DFT results

formula & symmetry & method & calculated largest eigenvalue gap in the neighborhood of the Fermi level [eV] & calculated energy separation between the highest filled and lowest empty states [eV] & experimental value \\
\hline
2H-SnS2 & P-3m1 & HSE06+D3(BJ) & 2.334 & 2.334 & band gap = 2.2 eV (n-type) \\